First-principles data

Compound & Case & Theory & Remark & Nuclear quadrupole coupling constant C_Q of ⁶⁷Zn [MHz] \\
\hline
InGaZnO4 quenched into the amorphous state at 270 K ps⁻¹ & Zn atom (bonded to 5 O; 2.73 Å from the defect) at interstitial H (charge +1; as a hydroxyl; nearest metals Ga at 2.3 Å, Ga at 2.7 Å, Zn at 2.7 Å, In at 2.8 Å and Zn at 3.0 Å) & LAK on r2SCAN geometries & such values missed their lab check; a learned potential made the glass & 18.0 \\